DFT results

Co (space group P6₃/mmc), (101̄0)-oriented surface, unreconstructed, terrace ending in a close pair of planes by LDA on rescaled PBEsol geometries (remark: not checked against measurements) => surface energy 2.95 J/m² [lab value: Co (phase not stated): mean surface energy 2.282 J/m² (high temperature, printed temperature unit doubtful)]
brookite TiO₂(111) (Pbca, free-standing slab, 4 cation layers), indexed on a 9.2 × 5.4 × 5.1 Å cell, with 7 H2O taken up on each face per 74 Å² cell by r2SCAN on r2SCAN+rVV10 geometries (remark: the same calculation in r2SCAN+rVV10 missed its lab check) => surface energy (mean of both faces, relative to the crystal and free H2O at 0 K) -0.46 J/m², energy change from the bare film (per H2O taken up, negative if favorable) -0.962 eV
freestanding (001)-oriented antipolar Pbca HfO₂ thin film with a thickness of 6 cation layers, indexed on a 10.0 × 5.2 × 5.0 Å cell, bare by LDA on r2SCAN+rVV10 geometries (remark: not checked against measurements; it may have no barrier to the lower form; only metastable) => surface energy (mean of both faces) 2.01 J/m², energy relative to the bulk monoclinic (P21/c) phase 573.9 meV per cation, magnitude of the difference between its faces' vacuum levels 0.00 eV
4-cation-layer (0001) free-standing slab of La₂O₃ in the hexagonal P-3m1 phase, indexed on a 3.9 × 3.9 × 6.1 Å cell, 2×2 cell, with 3 × (O replaced by NH) on each face per 53 Å² cell by PBEsol on r2SCAN+rVV10 geometries (remark: not checked against measurements) => surface energy (mean of both faces, relative to the crystal and free NH3 and H2O at 0 K) 2.27 J/m², energy relative to the bulk hexagonal (P-3m1) phase and free NH3 and H2O at 0 K 947.6 meV per cation, energy change from the bare film (per O replaced by NH, taking up NH3 and giving off H2O, negative if favorable) 1.644 eV
a free-standing (010) film of 6 cation layers cut from monoclinic (P21/c) ZrO2, with 1 × (3 O replaced by 2 N) on each face per 27 Å² cell by r2SCAN on r2SCAN+rVV10 geometries (remark: not checked against measurements) => surface energy (mean of both faces, relative to the crystal and free NH3 and H2O at 0 K) 4.91 J/m², energy relative to the bulk monoclinic (P21/c) phase and free NH3 and H2O at 0 K 1369.4 meV per cation, energy change from the bare film (per 3 O replaced by 2 N, taking up NH3 and giving off H2O, negative if favorable) 5.895 eV
Ni (space group Fm3̄m), (501)-oriented surface, unreconstructed, vicinal to (100) by r2SCAN+rVV10 on rescaled PBEsol geometries (remark: not checked against measurements) => surface energy 2.99 J/m² [lab value: Ni (Fm-3m): mean surface energy 2.385 J/m² (high temperature, printed temperature unit doubtful)]
a free-standing (110) film of 8 cation layers cut from monoclinic (P21/c) Hf0.5Zr0.5O2, Hf and Zr in alternate planes, with 1 NH3 taken up on each face per 38 Å² cell by PBEsol on r2SCAN+rVV10 geometries (remark: not checked against measurements) => surface energy (mean of both faces, relative to the crystal and free NH3 at 0 K) 0.84 J/m², energy relative to the bulk monoclinic (P21/c) phase and free NH3 at 0 K 250.4 meV per cation, energy of the crystal that it was cut from relative to the bulk monoclinic (P21/c) phase 0.1 meV per cation, energy change from the bare film (per NH3 taken up, negative if favorable) -1.456 eV
W (space group Im3̄m), (411)-oriented surface, unreconstructed, vicinal to (211) by LDA on rescaled PBEsol geometries (remark: not checked against measurements) => surface energy 4.17 J/m² [lab value: W (Im-3m): mean surface energy 2.8 J/m² (solid-vapor surface)]
unsupported (100) slab of rutile SnO₂ (space group P42/mnm) containing 6 cation layers, 2×1 cell, with 1 × (3 O replaced by 2 N) on each face per 30 Å² cell by r2SCAN on r2SCAN+rVV10 geometries (remark: not checked against measurements) => surface energy (mean of both faces, relative to the crystal and free NH3 and H2O at 0 K) 3.60 J/m², energy relative to the bulk rutile (P42/mnm) phase and free NH3 and H2O at 0 K 1139.8 meV per cation, energy change from the bare film (per 3 O replaced by 2 N, taking up NH3 and giving off H2O, negative if favorable) 4.083 eV, magnitude of the difference between its faces' vacuum levels 0.00 eV
unsupported orthorhombic GeO₂(110) film (α-PbO₂ type, Pbcn, 4 cation layers), indexed on a 4.3 × 5.3 × 4.8 Å cell, with 3 H2O taken up on each face per 33 Å² cell by r2SCAN on r2SCAN+rVV10 geometries (remark: the same calculation in r2SCAN+rVV10 missed its lab check) => surface energy (mean of both faces, relative to the crystal and free H2O at 0 K) -0.67 J/m², energy change from the bare film (per H2O taken up, negative if favorable) -1.432 eV
unsupported (0001) nanosheet of 7 cation layers taken from the wurtzite polymorph of ZnO (P6_3mc), 2×2 cell, with 2 × (OH⁻ added on the positive face and H⁺ added on the negative face) per 36 Å² cell by LDA on r2SCAN+rVV10 geometries (remark: not checked against measurements) => surface energy (mean of both faces, relative to the crystal and free H2O at 0 K) 0.49 J/m², energy relative to the bulk wurtzite (P63mc) phase and free H2O at 0 K 79.3 meV per cation, energy change from the bare film (per pair of charges put on the faces, taking up H2O, negative if favorable) -2.910 eV
freestanding (100) film of cubic-phase CeO₂ (fluorite, space group Fm-3m) with a thickness of 6 cation layers, at -2% biaxial strain, bare by HSE06 on r2SCAN+rVV10 geometries (remark: not checked against measurements) => surface energy (mean of both faces, relative to the equally strained crystal) 1.53 J/m², energy relative to the bulk cubic (fluorite, Fm-3m) phase without strain 472.3 meV per cation, energy of the equally strained crystal that it was cut from relative to the bulk cubic (fluorite, Fm-3m) phase without strain 20.7 meV per cation, magnitude of the difference between its faces' vacuum levels 0.00 eV